| Compound | Case | Method | Remark | Principal HFCC A(⁷⁵As), smallest in magnitude [MHz] | Intermediate-magnitude principal value of the ⁷⁵As hyperfine tensor [MHz] | ⁷⁵As principal hyperfine coupling constant of largest magnitude [MHz] |
|---|---|---|---|---|---|---|
| GaAs (gallium arsenide) | Os atom occupying a Ga lattice site (Os_Ga), charge 0, spin 1/2, about C3v symmetry, nucleus: As with 1 Os at 2.38 Å and 3 Ga at 2.46 to 2.49 Å, 2.38 Å from the atom with the most spin, mean of 3 alike | HSE | sensitive to the k-mesh; rough, as it's sensitive to the k-mesh; the isotropic part lacks core polarization; in a test radical the isotropic part was over 25% off the all-electron value | -12.9 | -16.2 | -25.3 |